Calculated properties

| Formula | Symmetry | System | Functional | Remark | Result |
|---|---|---|---|---|---|
| gallium(III) arsenide | - | Cr_i center, minimum-energy geometry along the jump path | DFT-r2SCAN | this method missed its lab check | isotropic principal value of the elastic dipole (positive if it expands the crystal) (charge +1, Fermi level at the valence band top) 6.3 eV |
| transition state of the gas-phase silylation Rh(acac)(cod) + SiHCl3 → Rh(SiCl3)(cod) + Hacac | - | singlet path, step 2 of 2; Hacac: acetylacetone (enol), acac: acetylacetonate, cod: 1,5-cyclooctadiene | ωB97X-D3(BJ) | - | magnitude of the imaginary frequency 153 cm-1; Rh-H distance (additional bond between the two reactants) 1.51 Å; Rh-H Mayer bond order (additional bond between the two reactants) 0.79; total Hirshfeld charge on the first reactant's atoms 0.16 e |
| α-cristobalite SiO2(101) slab bearing 4.9 single silanols (≡Si-OH) per square nanometer of surface | - | band of the Si-O stretch of OH bonded to Si (mixed with the bend of OH bonded to Si; motion of the slab's own bonds; the lower in wavenumber of 2 such; 2 modes per cell) at the reacting site before the step O-SiMe3* + SiH2Cl2 → O-SiH2Cl* + SiMe3Cl (earlier: SiMe3(NMe2) binds at O-H and loses NMe2 as HNMe2), 1.6 nm² supercell | r²SCAN+rVV10 | such values missed their lab check in r2SCAN+rVV10 | harmonic wavenumber (intensity-weighted mean) 902 cm-1; harmonic wavenumber with D in place of H 852 cm-1 |
| a shorted capacitor of wurtzite AlN (0001) between Pt(111) electrodes | - | 8 cation planes thick, fcc Pt strained to fit the film, abrupt single-domain model, with 1/3 N removed and 1/3 O added for each outermost cation at its top interface | PBEsol on r²SCAN+rVV10 geometries | not checked against measurements; an electrode reconstructed; such voltages were far off in lab checks, mostly with the wrong sign | built-in voltage (top electron barrier minus bottom, at zero displacement field) -0.42 V |
| uncovered (110) face of molybdenum | - | band of the C-C stretch of CH bonded to two C and Ru (the lower in wavenumber of 2 such; one mode per cell) at the reacting site after the step RuCp2 → Ru(C5H5)* + C5H5*, 1.1 nm² supercell | DFT-PBEsol | such values missed their lab check in r2SCAN+rVV10; the product may have lower forms | harmonic wavenumber 1116 cm-1 |
| V_O at the 180° domain wall parallel to (010) in the polar orthorhombic Pca2₁ phase of HfO2 | - | tetragonal mode in phase across the wall, in-register polar layers, +1 charge state, defect position (0.25, 0.25, 0.25) in nonpolar parent cell units, O site of coordination number 4, one defect every 53 Å² of wall, non-crossing wall motion (O within its cation tetrahedron) | HSE06 on r²SCAN+rVV10 geometries | not checked against measurements; uncorrected for its images' field, which can attract the wall | barrier for the wall to step through the defect (easier direction) 0.038 eV; barrier for the wall to step through the defect (harder direction) 0.406 eV; highest overall climb for the wall to pass the defect (easier direction) 0.724 eV; highest overall climb for the wall to pass the defect (harder direction) 0.727 eV |
| Si vacancy on Ru/Si-terminated Pnma Ru2Si(100) | - | unreconstructed surface, lowest-energy termination | RPBE | the same calculation in r2SCAN missed its lab check on pure metals' adatoms; its lowest form is Ru vacancy plus Ru on Si's site; a lower path may exist; a lower form of the defect may exist; may depend on the cell's size; may not be converged with the cell's size; uses lower magnetic states in which it wasn't relaxed; this ideal face wouldn't be stable in equilibrium | migration barrier (along [010]) 1.63 eV; activation energy of diffusion, formation plus migration (along [010], stoichiometric crystal at 300 °C) 2.88 eV; migration barrier counted from the lowest metastable state on its path (along [010]) 1.46 eV |
| amorphous In-Zn oxide (In:Zn = 1:5) | - | O atom (bonded to 2 In and 2 Zn; 2.98 Å from the defect) at interstitial H (charge +1; as a hydroxyl; nearest metals Zn at 2.4 Å, Zn at 2.4 Å, Zn at 2.5 Å, Zn at 2.6 Å and Zn at 2.7 Å) | LAK on r²SCAN geometries | such values missed their lab check; a learned potential made the glass; includes a lasting rearrangement of the glass | quadrupole coupling C_Q of ¹⁷O -2.10 MHz |
| thermal atomic layer deposition of iridium from Ir(cod)Cp and N2O on the Ir(111) surface | - | doses: 10 Pa for 2 s then 100 Pa for 10 s, with 5 s purges, cod: 1,5-cyclooctadiene | a mean-field microkinetic model on RPBE//rev-vdW-DF2 (worse than guessing on published processes) | this model missed its lab check; the model has no sink for the precursor's carbon, so any that stays limits growth; etching; that may be false, as this functional puts deposition too far uphill; etching may be this functional's error | net Ir growth per cycle (400 °C) -0.83 atoms/nm² |
| bare hexagonal La2O3(0001) | - | band of the La-O stretch of O bonded to La and Mo (mixed with the Mo-O stretch of O bonded to three La and Mo; the higher in wavenumber of 2 such; one mode per cell) at the reacting site after the step MoO2Cl2 → MoO2Cl* + Cl*, 1.2 nm² supercell | DFT-PBEsol | not checked against measurements; the product may have lower forms; rough, from few k-points | infrared intensity (per cell, summed over both in-plane directions) 7.1 km/mol |
| Al | Fm-3m | Si-F pair (Si on Al's site and F off-centre on a vacant Al site), 108-site supercell, 4.48 Å apart, on lattice sites 4.88 Å apart, sharing 1 host neighbour, F beside 3 Al | PBEsol on rescaled r²SCAN geometries | the same calculation in r2SCAN missed its lab check on indium's pairs in Cu and Ag; may include binding to the vacancy beside F | binding energy (positive if they attract) 0.021 eV |
| amorphous gallium-zinc oxide (5:1 Ga:Zn) | - | O atom (bonded to 3 Ga; 3.90 Å from the defect) at an O vacancy (charge 0; the missing O was bonded to 3 Ga; nearest metals Ga at 1.6 Å, Ga at 1.7 Å, Ga at 2.3 Å, Ga at 3.2 Å and Ga at 3.3 Å) | DFT-r2SCAN | not checked against measurements; a learned potential made the glass; includes a lasting rearrangement of the glass; with the core hole its sign may differ | initial-state O 1s binding-energy shift (relative to its element's mean in the defect-free film) 0.06 eV; initial-state O 1s binding-energy shift (relative to the same atom without the defect) -0.01 eV |
| bare β-Si3N4(0001) | - | surface Si atom (bonded to 3 N, and to O of the adsorbate; 0.2 Å below the adsorbate-free surface's top heavy atom) beside reacted iPrOH (split into C3H7O (on Si) and H (on N)), coverage 0.67 per nm² | r²SCAN on r²SCAN+rVV10 geometries | the surface is metastable, as it has a lower form; other products may be lower | Bader charge of Si (ground state) 3.12 e; Bader charge of Si (with the core hole, counting its charge) 3.14 e |
| amorphous In-Zn oxide (In:Zn = 1:2) | - | Zn atom (with a share of the trapped electrons; neighbours O at 1.96, 2.04 and 2.17 Å; nearest metal Zn at 2.48 Å; 4.04 Å from the defect) at interstitial H (charge -1; as a hydroxyl; nearest metals Zn at 2.5 Å, Zn at 2.6 Å, Zn at 2.6 Å, In at 2.7 Å and In at 2.7 Å) | r²SCAN ΔSCF | not checked against measurements; a learned potential made the glass; it may ionize in a larger cell; metals trap two of the electrons, and in HSE06 such forms are almost never as stable as charge +1; includes a lasting rearrangement of the glass; without the cell's charged background, about 0.2 eV higher per unit of positive charge | core-level Zn 2p binding-energy shift (relative to its element's mean in the defect-free film) -0.01 eV |
| magnesia | - | Hf_Mg center, charge 0, spin 1, about C2h symmetry, nucleus: O with 6 Mg at 2.07 to 2.11 Å, 4.74 Å from the atom with the most spin, mean of 4 alike | DD-PBE0 on HSE06 geometries | - | isotropic ¹⁷O hyperfine coupling a -2.48 MHz; axial ¹⁷O hyperfine coupling b (A∥ = a + 2b) -0.15 MHz; quadrupole coupling eQVzz/h of ¹⁷O 0.41 MHz; net spin on the atom (in its Voronoi cell) 0.002 electrons |
| acac-release step BH2OC(CH3)(CHC(CH3)(O))* ⟶ acac* + BH2* at the Rh(111) surface | - | acac: acetylacetonate | r²SCAN+rVV10//rev-vdW-DF2 | the same calculation in rev-vdW-DF2 missed its lab check; a lower, chelated state may have been missed; the slab's lower magnetic state isn't used | activation barrier from the adsorbed reactant 0.59 eV |
| regular Si–O bond in the interfacial region of HfSiO4 on Si(001) | - | 0.1 Å into the Si from interface 1, the upper (001) face of Si against HfSiO4, total charge 0, reaction: Si-O + HF → Si-F + H-O | DFT-r2SCAN | one path at one site in one model; the end is hardly a minimum; not checked against measurements | reverse barrier 0.00 eV; reaction energy (final less initial state) 1.62 eV |
| amorphous indium-gallium oxide (1:2 In:Ga) | - | O atom (bonded to 1 In and 2 Ga; 2.56 Å from the defect) at an O vacancy holding one H (charge -1; as H on metal; the missing O was bonded to 1 In and 2 Ga; nearest metals Ga at 1.6 Å, In at 1.7 Å, Ga at 2.1 Å, Ga at 3.2 Å and Ga at 3.8 Å) | DFT-r2SCAN | not checked against measurements; a learned potential made the glass; metals trap two of the electrons, and in HSE06 such forms are almost never as stable as charge +1; without the cell's charged background, about 0.2 eV higher per unit of positive charge; with the core hole its sign may differ | initial-state O 1s binding-energy shift (relative to its element's mean in the defect-free film) -0.38 eV; initial-state O 1s binding-energy shift (relative to the same atom without the defect) -0.23 eV |
| Tl atom dissolved interstitially in amorphous Al2O3 | - | for q = 0, averaged over cells with only the lowest-energy site of each counted | PBEsol on r²SCAN geometries | not checked against measurements; a learned potential made the glass; charge or spin leaves the guest in some cells | solution energy (against bulk Tl) 2.50 eV; solution energy (against a free Tl atom) 0.12 eV |
| zinc(II) oxide | - | Pt_Zn center, charge state -1, 1 unpaired electron, off-center Pt | r²SCAN + T-matrix | not checked against measurements; the defect's scattering is probably a little low; a charged defect's resonance can depend on the cell's size; leaves out scattering by the defect's spin or reorientation | lowest resonant phonon-scattering frequency (sharp or broad, from the scattering phase shifts) 0.97 THz |
| Cu_4/IrO2(110) (clean surface) | - | no reaction with the surface | r²SCAN+rVV10 | this method missed its lab check; may include a change of the surface itself; the thin slab distorts | energy of the heaped or upright form less the flat-lying form 1.33 eV |
| W(CO)6 adsorbed on amorphous Al2O3 with 7.2 F per nm² | - | coverage 0.90 per nm², intact | r²SCAN+rVV10 | one small patch, and a learned potential made the glass; the surface is metastable, as it has a lower form | net Bader charge on the adsorbate 0.01 e; vacuum level shift on adsorption -0.93 eV |
| substrate-free HfO2 film with a thickness of 6 cation layers, cut parallel to the (111) plane of the polar Pca21 crystal | - | polar axis c, with 1 × (OH⁻ added on the positive face and H⁺ added on the negative face), doped with 1 Al for Hf and 1 interstitial H per 45 Å² cell, dopants in the middle layers | r²SCAN on r²SCAN+rVV10 geometries | not checked against measurements; sensitive to the arrangement of H; its sign can depend on which middle layer the dopants took | change on doping in the vacuum-level step (polarization's positive face minus polarization's negative face) -0.23 eV |
| clean (110) surface of InP | - | surface P atom (bonded to H and 3 In; 0.4 Å below the adsorbate-free surface's top heavy atom) beside the adsorbed product of the step H2O → OH* + H* (H2O dissociates at a bond to H), adsorption density 0.68 nm⁻² | r²SCAN ΔSCF on r²SCAN+rVV10 geometries | its lab check passed, but had no case like this; the product may have lower forms | core-level P 2p3/2 binding energy (from the vacuum level of the adsorbate-free surface, calibrated to one measured line) 134.04 eV; core-level P 2p3/2 binding-energy shift (relative to the substrate's own line) 0.72 eV; initial-state part of the P 2p3/2 shift (relative to the substrate's own line) 0.25 eV; final-state (screening) part of the P 2p3/2 shift (relative to the substrate's own line) 0.47 eV |
| diamond cubic Si | Fd-3m | Al on Si's site next to S on Si's site, in its lowest form at each charge | DFT-HSE06 | - | lowest principal value of the elastic dipole (positive if it expands the crystal) (charge +1, Fermi level at the valence band top) 1.6 eV; middle principal value of the elastic dipole (positive if it expands the crystal) (charge +1, Fermi level at the valence band top) 2.5 eV; highest principal value of the elastic dipole (positive if it expands the crystal) (charge +1, Fermi level at the valence band top) 2.5 eV |
| H diffusion toward the bulk at the Al-terminated Al3Ti(110) surface | - | initial state: most stable subsurface site down to 2.15 Å, final state: most stable site 2.15–5 Å deep, moving atom: the most weakly adsorbed of 7 H per cell (10.0 nm⁻²), others remain adsorbed | rev-vdW-DF2 | not checked against measurements | overall barrier (without zero-point energy) 0.98 eV; zero-point correction to the barrier -0.02 eV; rate prefactor (300 °C) 9.4e+12 s⁻¹ |
| diamond-cubic Ge | Fd-3m | N on Ge's site next to interstitial O, at the measured lattice, charge 0, spin 1/2, about C1 symmetry, nucleus: Ge with 4 Ge at 2.45 Å, 6.17 Å from the atom with the most spin | DFT-HSE06 | the isotropic part lacks core polarization | principal ⁷³Ge hyperfine value (smallest in size) -8.96 MHz; principal ⁷³Ge hyperfine value (middle in size) -9.27 MHz; principal ⁷³Ge hyperfine value (largest in size) -12.2 MHz |
| rutile germanium oxide | P4_2/mnm | Pt_Ge center, lowest-energy structure taken separately for each charge | DFT-HSE06 | not checked against measurements | lowest principal value of the elastic dipole (positive if it expands the crystal) (charge 0) 5.3 eV; middle principal value of the elastic dipole (positive if it expands the crystal) (charge 0) 6.7 eV; highest principal value of the elastic dipole (positive if it expands the crystal) (charge 0) 13.0 eV |
| titanium disilicide | Fddd | In randomly substituted for Si, concentration 4% on the silicon sublattice, 2.9 per 100 sites overall, frozen ions, orientationally averaged | PBEsol + Kubo-Greenwood | - | residual resistivity 18.0 μΩ cm; residual resistivity per defect concentration 6.3 μΩ cm per % of sites |
| a-InGaZnO (In:Ga:Zn = 2:3:1) | - | O atom (bonded to 1 In and 2 Ga; 3.48 Å from the defect) at interstitial H (charge -1; as a hydroxyl; nearest metals Ga at 2.3 Å, Zn at 2.5 Å, In at 2.6 Å, Ga at 3.1 Å and In at 3.1 Å) | DFT-r2SCAN | such values missed their lab check; a learned potential made the glass; metals trap two of the electrons, and in HSE06 such forms are almost never as stable as charge +1; includes a lasting rearrangement of the glass | quadrupole coupling C_Q of ¹⁷O 5.14 MHz; field-gradient asymmetry η 0.32 |
| clean (10-10) surface of AlN | - | F atom (bonded to C; F-C 1.33 Å) of intact adsorbed octafluorocyclobutane, adsorption density 1.08 nm⁻² | r²SCAN on r²SCAN+rVV10 geometries | - | Bader charge of F (ground state) -0.66 e |
| a-InGaZnO (In:Ga:Zn = 1:4:1) | - | Ga atom (bonded to 4 O; 3.77 Å from the defect) at an O vacancy holding one H (charge -1; as H on metal; the missing O was bonded to 2 Ga and 1 Zn; nearest metals Zn at 1.6 Å, Ga at 1.7 Å, Ga at 1.9 Å, Ga at 3.2 Å and Ga at 3.2 Å) | LAK on r²SCAN geometries | such values missed their lab check; a learned potential made the glass; metals trap two of the electrons, and in HSE06 such forms are almost never as stable as charge +1 | quadrupole coupling C_Q of ⁷¹Ga 19.1 MHz |